First-principles data

compound	space group	case	theory	remark	result
monoclinic LaCuSe2	P21/c, monoclinic	missing selenium atom, on the 4e position, fractional coordinates 0.41, 0.11, 0.72	r2SCAN with HSE06 band edges	further charges may be stable	zero phonon line (electron capture at charge +1) 0.93 eV; relaxation energy (electron capture at charge +1) 0.85 eV
monoclinic CaO2	C2/c, monoclinic	chlorine substitutional on oxygen	r2SCAN with HSE06 band edges	-	zero phonon line (electron capture at charge 0) 3.43 eV; relaxation energy (electron capture at charge 0) 1.80 eV; mean phonon energy (electron capture at charge 0) 39 meV; lower bound on the Huang Rhys factor (electron capture at charge 0) 46.4; classical barrier to nonradiative capture (electron capture at charge 0) 0.36 eV; emission peak if radiative (electron capture at charge 0) 1.62 eV
Ga3AlO6	R-3	O vacancy, site 18f at 0.01 0.7 0.12	r2SCAN with HSE06 band edges	further charges may be stable	emission width at 300 K (hole capture at charge 0) 0.73 eV
(0 0 1)-oriented orthorhombic Mg2Cu surface	Fddd, orthorhombic	Mg-terminated, with 2 Cu beneath and, on the other side, terminated by 2 Mg, with Mg beneath	DFT-r2SCAN	-	mean surface energy 1.08 J/m²; mean tensile surface stress averaged over directions 0.5 N/m
ZnRhF5	C2/c	Rh on Zn's site, in the growth that favours it most	r2SCAN with HSE06 band edges	further charges may be stable	formation energy with Fermi level in mid gap 0.86 eV
monoclinic Tl3BSe3	P21/m, monoclinic	missing selenium atom, Wyckoff position 4f (0.25, 0.58, 0.17)	r2SCAN+rVV10 with HSE06 band edges	further charges may be stable	zero phonon line (hole capture at charge 0) 0.96 eV; relaxation energy (hole capture at charge 0) 0.89 eV
wurtzite GaP	P63mc, hexagonal	tin substitutional on gallium	DFT-HSE06	further charges may be stable	transition level above valence band (+1/-1) 2.04 eV; transition level below conduction band (+1/-1) 0.13 eV
(1 1 0)-oriented orthorhombic Sr5Ge2P6 surface	Pbam, orthorhombic	Sr-terminated, with P, Sr and GeP beneath, from the bulk band edges	DFT-HSE06	-	ionization energy 2.18 eV
AgSb2F12	P-1	(101) surface, ending in 2 F over F	r2SCAN+rVV10	-	moment within spheres of topmost atoms (Ag) 0.60 μB
PtSi3P2	P1	(20-3) surface, ending in SiP over PtSi2P	DFT-r2SCAN	-	work function 4.95 eV
triclinic SrZr(PO4)2	P-1, triclinic	missing oxygen atom, on the 2i (0.31, 0.9, 0.58) site	DFT-HSE06	further charges may be stable	transition level above valence band (+2/0) 3.18 eV; transition level below conduction band (+2/0) 2.92 eV
(01-11)-oriented trigonal Ho2O2S surface	P-3m1, trigonal	O-terminated, with Ho beneath	DFT-r2SCAN	-	outer atoms move out from slab middle (O) -0.14 Å